- CuInF4 (copper indium fluoride) (C2/m, #12), Ge_In, 1 in 5: MACE-MPA-0 (machine-learned potential) substitution energy 0.8 eV
- BaAlGe (barium aluminum germanide) (P-6m2, #187), Zn_Al, under +2.25% of biaxial strain in the (0001) plane (on the ordered crystal's own axes), 1 in 8: PET-OMat-S (machine-learned potential) substitution energy -0.2 eV
- In2AlAs2Sb (P3m1), Sn substituting for Sb, under -1.6% of biaxial strain in the (0001) plane (on the ordered crystal's own axes), 1 in 4: LDA (remark: doubtful: it includes the strain energy of another functional's geometry) substitution energy 0.4 eV
- PtPdNi2Si4 (platinum palladium nickel silicide) (Pm, #6), Co_Pt, 1 in 4: SevenNet-l3i5 (machine-learned potential) substitution energy 0.3 eV
- K2NaAlF6 (dipotassium sodium hexafluoroaluminate) (Fm-3m, #225), Zn_Na, 1 in 4: GGA-PBE substitution energy 4.3 eV
- B3P2As (Imm2, #44), Te_As, 1 in 5: GGA-PBEsol (remark: doubtful) substitution energy 2.4 eV
- Pb5S2Se3 (C2/m), Bi substituting for Pb (next to 3 S and 3 Se), 1 in 15: r²SCAN substitution energy 1.3 eV
- Fe-Pt-Ni compound FePtNi6 (Fm-3m, #225), Co_Fe, 1 in 4: GGA-PBEsol substitution energy 0.4 eV
- SrMn2O4 (C2/c), Fe substituting for Mn (site 1 of 2), 1 in 8: GGA-PBE substitution energy 1.2 eV
- SrTiO3 (strontium titanate) (P4/mmm, #123), La_Sr, under +1% of biaxial strain in the (001) plane, 1 in 6: GGA-PBE substitution energy -1.0 eV
- ordered Ge0.1875Si0.8125 (Cm, #8), In_Si (site 6 of 13), 1 in 26: GGA-PBE substitution energy 1.3 eV
- YScInN3 (Imm2), Sn substituting for In, 1 in 9: r2SCAN+rVV10 substitution energy 1.2 eV
- LuTaO4 (lutetium tantalate) (P2/c, #13), Ir_Ta, 1 in 4: GGA-PBE substitution energy 8.8 eV
- D03-ordered triiron aluminide, Si_Al, 1 in 8: PET-OMat-S (machine-learned potential) substitution energy -0.5 eV
- TaWS3Se (P3m1, #156), P_Se (next to 3 W), 1 in 6: rev-vdW-DF2 substitution energy 1.3 eV
- GaAs (gallium arsenide) (P3m1, #156), C_As, 1 in 18: PBE+D3(BJ) (remark: doubtful: it includes the strain energy of another functional's geometry) substitution energy 2.5 eV
- ordered Ge0.25Si0.75 (P2/m, #10), B_Si (next to 1 Ge and 3 Si), 1 in 24: r2SCAN+SOC (remark: doubtful: it includes the strain energy of another functional's geometry) substitution energy 0.9 eV
- Na2HCl (R-3m, #166), Se_Cl, under -0.8% of biaxial strain in the (0001) plane ({111} on the underlying cubic axes), 1 in 7: GGA-PBE (remark: doubtful: it includes the strain energy of another functional's geometry) substitution energy 3.4 eV
- WSiGe (Pmmn, #59), Zr_W (next to 6 Ge and 4 Si), 1 in 8: GGA-PBEsol (remark: doubtful: it includes the strain energy of another functional's geometry) substitution energy -0.9 eV
- SnS2, Br substituting for S in a sheet, 1 in 24: r²SCAN (remark: doubtful: it includes the strain energy of another functional's geometry) substitution energy 0.1 eV
- β-silicon nitride, Bi_Si, 1 in 12: GGA-PBE (remark: doubtful) substitution energy 8.0 eV
- InGa2AsSb2 (I-4m2, #119), Hf_In, 1 in 5: LDA (remark: doubtful: it includes the strain energy of another functional's geometry) substitution energy 1.1 eV
- Sn3GeO8 (Cmmm), Al substituting for Sn (site 2 of 2), 1 in 6: MACE-MPA-0 (machine-learned potential) substitution energy -2.1 eV
- CaGe2 (calcium digermanide) (P-3m1, #164), Na_Ca, 1 in 9: GGA-PBEsol (remark: doubtful: it includes the strain energy of another functional's geometry) substitution energy 1.1 eV
- IrPd2 (P-3m1), Co substituting for Ir, 1 in 9: MACE-MPA-0 (machine-learned potential) substitution energy 0.0 eV
- ordered Sn0.5Ge0.5C (P3m1, #156), Al_Ge (site 2 of 2), 1 in 8: GGA-PBE substitution energy -0.2 eV
- CrB-type niobium monoboride (Cmcm, #63), Se_B, 1 in 14: PET-MAD-S 1.6 (machine-learned potential) substitution energy 3.0 eV
- Mg5ZnO6 (magnesium zinc oxide) (C2/m, #12), F_O (next to 5 Mg and 1 Zn), 1 in 12: GGA-PBE substitution energy 1.7 eV
- Pt-Ti-Al compound Pt2TiAl6 (C2/m, #12), Pb_Al (4-fold site), 1 in 24: GGA-PBE substitution energy 2.1 eV
- NaCrSe2 (sodium chromium selenide) (R-3m, #166), Ca_Na, 1 in 7: LDA substitution energy -1.1 eV
- TaNbSSe3 (P3m1, #156), Cl_Se (site 2 of 6), 1 in 18: MACE-MPA-0 (machine-learned potential) (remark: doubtful: it includes the strain energy of another functional's geometry) substitution energy -0.7 eV
- Li2TaNbO6 (lithium tantalum niobium oxide) (R3, #146), Sn_Nb, 1 in 4: GGA-PBE substitution energy 6.3 eV